Computed values

Task: estimate the scalar-relativistic CCSD(T) result for an isolated Ge⁰–Rb⁰ atom pair (lowest electronic state found, relative to the separate atoms) (remark: not checked against measurements).
Answer: energy relative to the separated atoms at R = 2.6 Å -0.668 eV

Q: What does transition-state theory on optB88-vdW//r²SCAN+rVV10 give for bis(ethylcyclopentadienyl)ruthenium adsorbed on a full inhibitor layer of N,N-dimethylaniline (bound by PhNMe2 → C8H10N* + ½ H2; 2.2 per nm²) on TiN(100) (clean surface) (1.78 nm² cell, gas at 10 Pa) (remark: not checked against measurements; its electronic state is in doubt; with estimated vibrations)?
A: The log10 of the equilibrium site occupancy (fraction of sites) by the intact molecule at 250 °C, neglecting reactions is -5.6.

Task: estimate the B2GP-PLYP-D3(BJ)//ωB97X-D3(BJ) result for the dissociation of gaseous TaF5(OH2) into TaF5 and H2O (remark: not checked against measurements).
Answer: BDE at 0 K 0.92 eV

Task: estimate the r²SCAN result for Co at the Σ7 (111) twist grain boundary in fcc Cu (0.86 solute atoms per nm²) (remark: this method missed its lab check; the solute's site lies off the boundary plane).
Answer: segregation energy at the most favorable segregation site, referenced to the lowest-energy bulk Cu site (negative means segregation is favorable) 0.00 eV